Simulation summary

Calculations on the (010) BeZn3SeTe3 surface (Cm) (10.3 Å thick film) with r2SCAN yield a computed bandgap energy of 2.4 eV.